DFT results

Calculations on NaY2BiO6 (sodium yttrium bismuth oxide) [R3] with DFT-r2SCAN yield an electron effective mass of 0.79 m_e.
Calculations on Bi2Po2S [R-3m] with r2SCAN+rVV10 yield an electron effective mass of 0.06 m_e.
With r2SCAN+rVV10, we obtain for BaGeP2 [I-42d] an electron effective mass of 0.39 m_e.
With DFT-r2SCAN, we obtain for SnSbF5 [Cc] an electron effective mass of 1.40 m_e.
With r2SCAN+rVV10, we obtain for Cs2(O2)Cl [C2/m] an electron effective mass of 6.10 m_e.
Calculations on BaSr2ZrO5 (barium strontium zirconium oxide) [Immm] with DFT-r2SCAN yield an electron effective mass of 1.10 m_e.
With r2SCAN+rVV10, we obtain for UHBr2 [P63/mmc] an electron effective mass of 8.50 m_e.
Calculations on AcIn(PO4)2 [P-3] with DFT-r2SCAN yield an electron effective mass of 0.52 m_e.
Calculations on C26H20N4O18Tb2 [P-1] with r2SCAN+rVV10 yield an electron effective mass of 8.40 m_e.
Calculations on Rb2KSbF6 [R3] with DFT-r2SCAN yield an electron effective mass of 2.50 m_e.
Calculations on Hg3SnS2F6 [P-3m1] with DFT-r2SCAN yield an electron effective mass of 0.69 m_e.
Calculations on RbCeCr2O8 [C2/m] with r2SCAN+U yield an electron effective mass of 1.90 m_e.